When a Si vacancy near the interface of Si4O5N2 on Si(001) (2.1 Å into the Si from interface 1, at a site bonded to 4 Si) is calculated with DFT-r2SCAN (remark: one site in one model; one charge is only metastable; the same calculation in HSE06 missed its lab check), the transition level above valence band of Si (+2/+1) is -0.21 eV and the transition level above valence band of Si (-1/-2) is 1.15 eV.

When a Si dangling bond (backed by three O) with added O near the interface of SiO2 on Si(110) (d_int = 4.3 Å (in a-SiO2, from interface #2)) is calculated with DFT-HSE06 (remark: one site in one model; a lower structure may be missing; this method missed its lab check), the transition level above valence band of Si (0/-1) is 0.01 eV.

When interstitial C near the interface of HfO2/SiO2 on Si(001) (model 2) (0.1 Å into the amorphous SiO2 from interface 3, the second interface of SiO2 with HfO2, bonded to 2 O + 1 Si at charge +2, bonded to 1 Hf + 1 O + 1 Si at charge -1) is calculated with DFT-r2SCAN (remark: one site in one model; one charge is only metastable; includes a wider rearrangement of the stack; the same calculation in HSE06 missed its lab check), the transition level above valence band of Si (0/-1) is 0.77 eV.

We ran DFT-HSE06 on oxygen vacancy near the Al2O3/Si(001) interface (5.3 Å into amorphous Al2O3 from interface 2, the lower (001) face of Si against Al2O3, site bonded to 3 Al) (remark: one site in one model; includes a wider rearrangement of the stack; not converged with the cell's size; a lower structure may be missing; this method missed its lab check) and found that its transition level above valence band of Si (+2/0) is 0.81 eV, its transition level below conduction band of Si (+2/0) is 0.32 eV, its transition level above valence band of amorphous Al2O3 (+2/0) is 3.81 eV and its transition level below conduction band of amorphous Al2O3 (+2/0) is 1.62 eV.

We ran TASK on an N vacancy complexed with added hydrogen near the interface of a Si3N4 film with its Si(001) substrate (d_int = 2.1 Å (in a-Si3N4, from interface #1)) (remark: one site in one model; one charge is only metastable; the passivant doesn't stay bonded at the defect; includes a wider rearrangement of the stack; the defect moves or rebonds away from this site; the same calculation in HSE06 missed its lab check) and found that its transition level above valence band of Si (+2/0) is -1.13 eV.

We ran HISS on P_Si near the HfO2/Si(001) interface (interface 1 (HfO2 on the upper Si(001) face), 3.1 Å into the Si) (remark: one site in one model; one charge is only metastable; the same calculation in HSE06 missed its lab check) and found that its transition level above valence band of Si (+1/0) is 1.47 eV and its transition level above valence band of Si (0/-1) is 1.72 eV.

When a Si monovacancy near the interface between Si2N2O and Si(001) (0.9 Å into the Si from interface 2, at a site bonded to 1 N + 1 O + 2 Si) is calculated with DFT-HSE06 (remark: one site in one model; one charge is only metastable; includes a wider rearrangement of the stack; the carrier is trapped on other atoms nearby; this method missed its lab check), the transition level above valence band of Si (-1/-2) is 1.35 eV, the transition level below conduction band of Si (-1/-2) is -0.23 eV, the transition level above valence band of amorphous Si2N2O (-1/-2) is 3.14 eV and the transition level below conduction band of amorphous Si2N2O (-1/-2) is 1.87 eV.

When V_O near the interfaces of an Al2O3/SiO2 bilayer on Si(001) (0.9 Å from the lower Si(001) interface (interface 4) into the amorphous SiO2, bonded to 2 Si atoms) is calculated with HISS (remark: one site in one model; one charge is only metastable; includes a wider rearrangement of the stack; the same calculation in HSE06 missed its lab check), the transition level above valence band of Si (+2/0) is -0.58 eV.

We ran DFT-r2SCAN on V_O near the interfaces of a Hf0.5Zr0.5O2/SiO2 bilayer on Si(001) (interface 2 (first one between SiO2 and Hf0.5Zr0.5O2), 0.1 Å into a-Hf0.5Zr0.5O2) (remark: one site in one model; the defect moves or rebonds away from this site; includes a wider rearrangement of the stack; a lower state of another sort isn't counted; a lower structure may be missing; the same calculation in HSE06 missed its lab check) and found that its transition level above valence band of Si (+2/0) is 0.42 eV.